{"compound": "c-Si", "system": "arsenic–platinum defect pair (AsSi–PtSi), charge 0, spin 1/2, about Cs symmetry, nucleus: Si with 3 Si at 2.34 to 2.36 Å and 1 As at 2.38 Å, 3.88 Å from the atom with the most spin, mean of 2 alike", "method": "HSE06", "spin-up minus spin-down electron count in the atom's Voronoi cell [electrons]": 0.017, "spin-up minus spin-down s occupation in the atom's PAW sphere [electrons]": 0.001, "p-projected spin magnetization within the atom's PAW sphere [electrons]": 0.006, "integrated d spin density inside the atomic PAW sphere [electrons]": 0.001}